{"formula": "BIrNi2", "sg": "Cmcm", "xc": "r2SCAN", "interband part of Im ε(ω) at a photon energy of 3 eV": 11, "interband part of Im ε(ω) at a photon energy of 5 eV": 7.3}
{"formula": "Br5Cs2HgK", "sg": "Cmc21", "xc": "r2SCAN+rVV10", "minimum mercury–bromine bond distance d_min [Å]": 2.64, "minimum potassium–bromine bond distance d_min [Å]": 3.17, "minimum cesium–bromine bond distance d_min [Å]": 3.47}